First-principles data

Formula	Space group	System	Theory	Remark	Result
zinc-blende indium phosphide	F-43m	In-site Sb, charge +1, 1 unpaired electron, no free-carrier scattering, 1e20 defects/cm³	HSE06 (partly with r²SCAN force constants) + T-matrix and Boltzmann transport	the same calculation in r2SCAN missed its lab check on dopants that give free carriers; the defect's scattering is probably a little low; leaves out scattering by the defect's spin or reorientation; from a small supercell, whose images affect the defect strongly	reduction of the lattice thermal conductivity at 300 K 69 %; added thermal resistivity at 300 K 31 m K/kW
diamond-cubic Ge	Fd-3m	Au on Ge's site, charge -1, no free-carrier scattering, 1e20 defects/cm³	r²SCAN + T-matrix and Boltzmann transport	this method missed its lab check on dopants that give free carriers; rough, as its electronic state depends on the k-points; sensitive to a small gap between the defect's levels	reduction of the lattice thermal conductivity at 300 K 65 %; added thermal resistivity at 300 K 31 m K/kW
zinc-blende aluminum arsenide	F-43m	Al-site Mg, charge -1, no free-carrier scattering, 1e20 defects/cm³	r²SCAN + T-matrix and Boltzmann transport	this method missed its lab check on dopants that give free carriers; the defect's scattering is probably a little low	reduction of the lattice thermal conductivity at 300 K 45 %; added thermal resistivity at 300 K 8.2 m K/kW
zinc-blende aluminum antimonide	-	Al-site Mg, charge -1, no free-carrier scattering, 1e20 defects/cm³	HSE06 (partly with r²SCAN force constants) + T-matrix and Boltzmann transport	the same calculation in r2SCAN missed its lab check on dopants that give free carriers; the defect's scattering is probably a little low	reduction of the lattice thermal conductivity at 300 K 46 %; added thermal resistivity at 300 K 12 m K/kW
alpha-Ga2O3	R-3c	Ta on Ga's site, charge +2, no free-carrier scattering, 1e20 defects/cm³, averaged over directions	PBEsol (partly with r²SCAN force constants) + T-matrix and Boltzmann transport	the same calculation in r2SCAN missed its lab check on dopants that give free carriers; the defect's scattering is probably a little low	reduction of the lattice thermal conductivity at 300 K 20 %; added thermal resistivity at 300 K 16 m K/kW
wurtzite gallium nitride	-	Ga-site Y, neutral, 1e20 defects/cm³, averaged over directions	r²SCAN + T-matrix and Boltzmann transport	this method missed its lab check	reduction of the lattice thermal conductivity at 300 K 48 %; added thermal resistivity at 300 K 3.9 m K/kW
3C-SiC	F-43m	Ta on C's site, charge +1, Ta relaxed off the site, no free-carrier scattering, 1e20 defects/cm³	HSE06 (partly with r²SCAN force constants) + T-matrix and Boltzmann transport	the same calculation in r2SCAN missed its lab check on dopants that give free carriers; the defect's scattering is probably a little low; may not be converged in the phonon mesh; from a small supercell, whose images affect the defect strongly	reduction of the lattice thermal conductivity at 300 K 76 %; added thermal resistivity at 300 K 5.9 m K/kW
sapphire (alumina)	-	Al-site Ir, neutral, 1e20 defects/cm³, averaged over directions	r²SCAN + T-matrix and Boltzmann transport	this method missed its lab check	reduction of the lattice thermal conductivity at 300 K 35 %; added thermal resistivity at 300 K 14 m K/kW
c-boron nitride	-	N-site Cl, charge +2, no free-carrier scattering, 1e20 defects/cm³	HSE06 (partly with r²SCAN force constants) + T-matrix and Boltzmann transport	the same calculation in r2SCAN missed its lab check on dopants that give free carriers; the defect's scattering is probably a little low; from a small supercell, whose images affect the defect strongly	reduction of the lattice thermal conductivity at 300 K 48 %; added thermal resistivity at 300 K 1.0 m K/kW
zinc-blende GeSi	F-43m	interstitial Fe, ordered model, neutral, 2 unpaired electrons, 1e20 defects/cm³	r²SCAN + T-matrix and Boltzmann transport	this method missed its lab check; leaves out scattering by the defect's spin or reorientation; the real, disordered material conducts heat much less well	reduction of the lattice thermal conductivity at 300 K 43 %; added thermal resistivity at 300 K 5.9 m K/kW
beta-silicon nitride	-	Si-site Li, charge -3, no free-carrier scattering, 1e20 defects/cm³, averaged over directions	HSE06 (partly with r²SCAN force constants) + T-matrix and Boltzmann transport	the same calculation in r2SCAN missed its lab check on dopants that give free carriers; the defect's scattering is probably a little low; this method makes the pure crystal's conductivity far too high; a defect's relative effect may be much too large	reduction of the lattice thermal conductivity at 300 K 49 %
zinc-blende GaAs	F-43m	interstitial Li, charge +1, no free-carrier scattering, 1e20 defects/cm³	r²SCAN + T-matrix and Boltzmann transport	this method missed its lab check on dopants that give free carriers; the defect's scattering is probably a little low	reduction of the lattice thermal conductivity at 300 K 16 %; added thermal resistivity at 300 K 4.6 m K/kW
diamond cubic silicon	-	substitutional Se dopant, charge +2, no free-carrier scattering, 1e20 defects/cm³	PBEsol (partly with r²SCAN force constants) + T-matrix and Boltzmann transport	the same calculation in r2SCAN missed its lab check on dopants that give free carriers; from a small supercell, whose images affect the defect strongly	reduction of the lattice thermal conductivity at 300 K 43 %; added thermal resistivity at 300 K 5.7 m K/kW
monoclinic hafnium oxide	P21/c	Hf-site C, neutral, C relaxed off the site, like an interstitial beside a vacancy, 1e20 defects/cm³, averaged over directions	r²SCAN + T-matrix and Boltzmann transport	this method missed its lab check; the host's anharmonic force constants fit less well than usual	reduction of the lattice thermal conductivity at 300 K 28 %; added thermal resistivity at 300 K 29 m K/kW
zinc-blende BP	F-43m	Mg on B's site, charge -1, no free-carrier scattering, 1e20 defects/cm³	PBEsol (partly with r²SCAN force constants) + T-matrix and Boltzmann transport	the same calculation in r2SCAN missed its lab check on dopants that give free carriers	reduction of the lattice thermal conductivity at 300 K 67 %; added thermal resistivity at 300 K 4.2 m K/kW
diamond (carbon)	-	substitutional Na dopant, neutral, 3 unpaired electrons, 1e20 defects/cm³	HSE06 (partly with r²SCAN force constants) + T-matrix and Boltzmann transport	the same calculation in r2SCAN missed its lab check; leaves out scattering by the defect's spin or reorientation; from a small supercell, whose images affect the defect strongly; rough, as an atom is too loosely held to be harmonic	reduction of the lattice thermal conductivity at 300 K 77 %; added thermal resistivity at 300 K 1.3 m K/kW
wurtzite aluminum nitride	-	Al-site Sn, charge -1, no free-carrier scattering, 1e20 defects/cm³, averaged over directions	PBEsol (partly with r²SCAN force constants) + T-matrix and Boltzmann transport	the same calculation in r2SCAN missed its lab check on dopants that give free carriers; the defect's scattering is probably a little low	reduction of the lattice thermal conductivity at 300 K 72 %; added thermal resistivity at 300 K 8.3 m K/kW
rhombohedral indium gallium zinc oxide (ZnInGaO4)	R3m	Ga-site Ge, ordered model, charge +1, no free-carrier scattering, 1e20 defects/cm³, averaged over directions	HSE06 (partly with r²SCAN force constants) + T-matrix and Boltzmann transport	the same calculation in r2SCAN missed its lab check on dopants that give free carriers; the defect's scattering is probably a little low; the real, disordered material conducts heat much less well; probably a little high, from the phonon mesh	reduction of the lattice thermal conductivity at 300 K 2.0 %; added thermal resistivity at 300 K 0.82 m K/kW
zinc-blende gallium phosphide	F-43m	P-site C, charge -1, no free-carrier scattering, 1e20 defects/cm³	PBEsol (partly with r²SCAN force constants) + T-matrix and Boltzmann transport	the same calculation in r2SCAN missed its lab check on dopants that give free carriers; the defect's scattering is probably a little low	reduction of the lattice thermal conductivity at 300 K 27 %; added thermal resistivity at 300 K 3.8 m K/kW
bixbyite In2O3	Ia-3	interstitial Fe, charge +2, 4 unpaired electrons, no free-carrier scattering, 1e20 defects/cm³	HSE06 (partly with r²SCAN force constants) + T-matrix and Boltzmann transport	the same calculation in r2SCAN missed its lab check on dopants that give free carriers; the defect's scattering is probably a little low; leaves out scattering by the defect's spin or reorientation; may not be converged in the phonon mesh; rough, as an atom is too loosely held to be harmonic; rough, as it relaxed to another structure than r2SCAN's; that move may be an artifact of one k-point	reduction of the lattice thermal conductivity at 300 K 45 %; added thermal resistivity at 300 K 64 m K/kW
zinc-blende indium arsenide	F-43m	Cu interstitial, charge +1, no free-carrier scattering, 1e20 defects/cm³	r²SCAN + T-matrix and Boltzmann transport	this method missed its lab check on dopants that give free carriers; the defect's scattering is probably a little low; the host's gap nearly or wholly closes in this functional	reduction of the lattice thermal conductivity at 300 K 36 %; added thermal resistivity at 300 K 24 m K/kW